Computed values

LDA run on polar Pca2₁ HfO₂ with cation-site fractions of 6.25% Sc and 3.12% W, stress-free, one SQS (Hf₂₉Sc₂WO₆₄), homogeneous switching, polar layers become spacers and spacers become polar (remark: the same calculation in r2SCAN+rVV10 missed its lab check; another path to the same state is lower; real films switch at far lower fields) finished: intrinsic coercive field from the path's steepest slope (forward) = 18.7 MV/cm, intrinsic coercive field from the path's steepest slope (backward) = 19.8 MV/cm
r2SCAN+rVV10 run on β-Si₃N₄(0001) surface terminated with 6.0 NH₂ and 6.0 NH per nm², band of the rock of NH2 bonded to two Si (one mode per cell) at the reacting site after the step N-MoCl4* + NH3 → N-MoCl3(NH2)* + HCl (earlier: MoCl5 binds at N-H and loses Cl as HCl; one surface proton had also moved), 1.5 nm² surface cell (remark: not checked against measurements; the product may have lower forms) finished: infrared intensity (per cell, field normal to the surface) = 3.8 km/mol
RPBE//rev-vdW-DF2 run on reaction AlCl* → Al* + Cl* on Al/Rh-terminated RhAl(110) precovered with 5.9 Cl per nm², supercell area of 1.01 nm² (remark: only an estimate, as no saddle converged; the top lies below the separated reactants or products) finished: energy of the transition state less that on the clean surface, both relative to the gas = 1.28 eV
PBEsol on HSE06 geometries run on monoclinic ZrO2 in P21/c, Cr on Zr's site, charge -1, spin 3/2, about C1 symmetry, nucleus: O with 3 Zr at 2.08 to 2.14 Å, 2.79 Å from the atom with the most spin finished: isotropic ¹⁷O hyperfine coupling a = -3.44 MHz, axial ¹⁷O hyperfine coupling b (A∥ = a + 2b) = -1.02 MHz, quadrupole coupling eQVzz/h of ¹⁷O = 1.71 MHz, net spin on the atom (in its Voronoi cell) = 0.018 electrons
binary-encounter-Bethe (BEB) theory on G0W0 levels//ωB97X-D3(BJ) run on gaseous SnHCl3, name: trichlorohydridotin (remark: not checked against measurements) finished: total electron-impact ionization cross section at 15 eV = 1.77 Å², total electron-impact ionization cross section at 20 eV = 5.40 Å², total electron-impact ionization cross section at 30 eV = 10.1 Å², total electron-impact ionization cross section at 50 eV = 13.5 Å², total electron-impact ionization cross section at 70 eV = 13.9 Å², total electron-impact ionization cross section at 100 eV = 13.2 Å²
HSE06 run on diamond-cubic Ge in Fd-3m, substitutional gallium complexed with a single vacancy, at the measured lattice, charge 0, spin 1/2, about Cs symmetry, nucleus: Ge with 4 Ge at 2.45 to 2.48 Å, 5.91 Å from the atom with the most spin, mean of 2 alike (remark: sensitive to the k-mesh; rough, as it's sensitive to the k-mesh; the isotropic part lacks core polarization) finished: isotropic ⁷³Ge hyperfine coupling a = -17.2 MHz, axial ⁷³Ge hyperfine coupling b (A∥ = a + 2b) = -1.49 MHz
r2SCAN + dilute-defect thermodynamics run on WSi₂ in I4/mmm, tungsten antisite on the silicon site (remark: not checked against measurements; may not be converged with the cell's size) finished: effective (Arrhenius) formation energy at 300 °C (stoichiometric crystal) = 5.23 eV, effective (Arrhenius) formation energy at 300 °C (0.2 at.% excess Si) = 8.25 eV, effective (Arrhenius) formation energy at 300 °C (0.2 at.% excess W) = 0.00 eV
ωB97M-V/SMD//B3LYP-D4 run on intermediate in the aqueous oxidation of the Ge-H bond of Ge(SiH3)(OH)2-H (a cluster model of SiGe) by H2O2, 3 further explicit waters, etchant at 1 mol/L, multistep oxidation; at this point: adduct finished: Ge-H Wiberg bond order (bond to the leaving group) = 0.89, intrinsic atomic orbital charge on the central Ge = 0.98 e, intrinsic atomic orbital charge on the leaving H = -0.12 e
r2SCAN+rVV10 run on InF₃ (01-12), ligand transfer F* + HCl → Cl* + HF, which hands Cl to a top In atom (originally bonded to 6 F), 1.17 nm² supercell (remark: this method missed its lab check on barriers; a more strongly bound state lies off this path) finished: overall barrier (largest rise from any state to a later one, desorption included) = 0.74 eV
ωB97M-V//ωB97X-D3(BJ) run on gas-phase dissociative ionization e⁻ + NbF5(NCMe) → NbF4(NCMe)⁺ + F + 2 e⁻, NCMe: acetonitrile (remark: not checked against measurements) finished: thermochemical threshold energy at 0 K = 12.14 eV
DD-PBE0 on HSE06 geometries run on zircon (ZrSiO₄), fluorine dopant on an oxygen site, charge 0, spin 1/2, about Cs symmetry, nucleus: Zr with 7 O at 2.12 to 2.34 Å, with the most spin (remark: this charge is never the stable one) finished: net spin on the atom (in its Voronoi cell) = 0.694 electrons
LDA run on cell of 16 SrO formula units in the NaCl structure with 1 Ba substituting for Sr, all stresses zero, Im-3m, pseudo-cubic a ≤ b ≤ c (remark: the same calculation in r2SCAN+rVV10 missed its lab check) finished: soft-mode frequency along a = 192 cm-1, soft-mode frequency along b = 192 cm-1, soft-mode frequency along c = 192 cm-1, soft-mode share of the ionic permittivity along a = 0.29, soft-mode share of the ionic permittivity along b = 0.29, soft-mode share of the ionic permittivity along c = 0.29
HSE06 ΔSCF run on monoclinic HfO₂(001) film on an amorphous SiO₂ substrate, Si atom (bonded to 3 O at 1.60 to 1.63 Å and 1 N at 1.80 Å; bonded to the added N; 1.3 Å into the amorphous SiO2 from the interface) at an O vacancy with added N (charge +2; spin moment 1 μB; 0.3 Å into the amorphous SiO2 from the interface) in a stack (remark: atoms' shifts narrowly missed their lab check; one small model of the interface; the mean of any spin-split line; includes a wider rearrangement of the stack; atoms move off their sites; the frozen core made Si's shifts 12% too large in test molecules) finished: core-level Si 2p binding-energy shift (relative to the mean line inside the amorphous SiO2 without the defect) = 0.25 eV
r2SCAN on HSE06 geometries run on C in Fd-3m, Be on C's site next to Sn on C's site, charge -1, spin 1/2, about C3v symmetry, nucleus: C with 3 C at 1.50 to 1.51 Å and 1 Sn at 1.93 Å, 3.3 Å from the atom with the most spin, mean of 3 alike finished: net spin on the atom (in its Voronoi cell) = 0.023 electrons
BEEF-vdW on rescaled rev-vdW-DF2 geometries run on Cl/ScSi(010) (Sc-terminated surface), c < a < b, 1.7 Cl nm⁻², lowest-energy position (remark: the same calculation in rev-vdW-DF2 missed its lab check on pure metals) finished: adsorption energy (Cl taken from gaseous HCl minus ½ H2, negative if exothermic) = -2.41 eV
r2SCAN on HSE06 geometries run on ordered Hf₀.₅Zr₀.₅O₂ in Pc, carbon dopant on an oxygen site complexed with a titanium dopant on a hafnium site, polar orthorhombic phase, Hf and Zr in alternate (001) planes, charge -1, spin 1/2, on the O site with 2 Hf and 1 Zr at a mean 2.11 Å, about C1 symmetry, nucleus: O with 1 Hf at 2.02 Å, 1 Ti at 2.09 Å and 1 Zr at 2.14 Å, 2.67 Å from the atom with the most spin (remark: this charge is never the stable one; in a test radical the isotropic part was over 25% off the all-electron value) finished: isotropic ¹⁷O hyperfine coupling a = -13.2 MHz, axial ¹⁷O hyperfine coupling b (A∥ = a + 2b) = -6.95 MHz